DFT results

Ba₂Ga₇Sn (space group C222), Ge substituting for Ga (site 3 of 5), 1 in 21 by PBEsol -> density of states within about 0.4 eV of the Fermi energy 0.291 states/eV per atom
TaVPt₆ (space group P4/mmm), neutral vanadium on the Ta site, 32-atom cell by r²SCAN -> density of states within about 0.4 eV of the Fermi energy 0.590 states/eV per atom, electron spin polarization in an energy window around EF 57.31 %, maximum spin magnetic moment on a single atom 1.998 μ_B
2H-NbSe₂ (space group P6₃/mmc), Mg substituting for Nb, 1 in 8 by HSE06+D3(BJ) -> density of states within about 0.4 eV of the Fermi energy 0.411 states/eV per atom
Y₃Ni₈Ag (space group R3m) by HSE06 -> density of states within about 0.4 eV of the Fermi energy 0.518 states/eV per atom
AuAl (space group Pnma), Ga substituting for Au, 12.5% Ga by r²SCAN (remark: doubtful: the cells may differ in a second way, such as a distortion that only some of them made, so their differences needn't come from the stated change) -> density of states within about 0.4 eV of the Fermi energy 0.231 states/eV per atom
Mg₇Ga₄ (space group P6̄m2), neutral native Mg interstitial, 33-atom cell by HSE06 -> density of states within about 0.4 eV of the Fermi energy 0.272 states/eV per atom
TiW₅PtAl (space group Pmm2) by r2SCAN-L -> density of states within about 0.4 eV of the Fermi energy 0.888 states/eV per atom
La₂MnZnN (space group P4/mmm) by r²SCAN -> density of states within about 0.4 eV of the Fermi energy 0.565 states/eV per atom, maximum spin magnetic moment on a single atom 3.136 μ_B
PtNi₂CuAl₄ (space group P4mm), Zn substituting for Al (next to 6 Al and 8 Ni), 1 in 16 by r2SCAN+SOC -> density of states within about 0.4 eV of the Fermi energy 0.347 states/eV per atom
TiW₃N₄ (space group Imm2) by optB88-vdW -> density of states within about 0.4 eV of the Fermi energy 0.397 states/eV per atom
WCoPt (space group Imm2), neutral W on the Co site, 27-atom cell by HSEsol -> density of states within about 0.4 eV of the Fermi energy 0.522 states/eV per atom
MoRu₅ (space group Amm2), W substituting for Mo, 1 in 6 by r2SCAN+SOC -> density of states within about 0.4 eV of the Fermi energy 0.838 states/eV per atom
ordered Nb₂CSi₀.₅Sn₀.₅ (space group P6̄m2), neutral Si on the Sn site, 32-atom cell by r²SCAN -> density of states within about 0.4 eV of the Fermi energy 0.447 states/eV per atom
Hf₄Mn (space group I4/m), Zr substituting for Hf, 1 in 20 by HSE06 -> density of states within about 0.4 eV of the Fermi energy 0.680 states/eV per atom
L12 TiPd₃, Ta substituting for Ti, 1 in 8 by PBEsol (remark: doubtful) -> density of states within about 0.4 eV of the Fermi energy 1.070 states/eV per atom
CaRuO3 (space group P6322) by LDA -> density of states within about 0.4 eV of the Fermi energy 0.554 states/eV per atom
Zr₃Rh₂PdAl₃ (space group P31m), Co substituting for Rh, 1 in 6 by r2SCAN+SOC -> density of states within about 0.4 eV of the Fermi energy 0.467 states/eV per atom
Sc₂GeSe (space group R3̄m) by HSE06 -> density of states within about 0.4 eV of the Fermi energy 0.157 states/eV per atom
In5GaAs2Sb4 (space group Pm) by r²SCAN -> density of states within about 0.4 eV of the Fermi energy 0.454 states/eV per atom
Co₂PtNi (space group P4/mmm) by PBEsol -> density of states within about 0.4 eV of the Fermi energy 1.145 states/eV per atom, electron spin polarization in an energy window around EF -59.15 %, maximum spin magnetic moment on a single atom 1.805 μ_B
Ca₁₁LaAg₈Ga₄ (space group I4/mmm) by LDA -> density of states within about 0.4 eV of the Fermi energy 0.674 states/eV per atom
LaTi₂Ir₂ (space group I4/mmm), neutral native Ti interstitial, 25-atom cell by HISS -> density of states within about 0.4 eV of the Fermi energy 0.590 states/eV per atom
Ti₄N₃ (space group I4/mmm), neutral Ti vacancy defect (5-fold site), 35-atom cell by HSE06 -> density of states within about 0.4 eV of the Fermi energy 0.430 states/eV per atom
RhCo2Al4 (space group R-3m), neutral Co vacancy, 28-atom cell by r²SCAN -> density of states within about 0.4 eV of the Fermi energy 0.474 states/eV per atom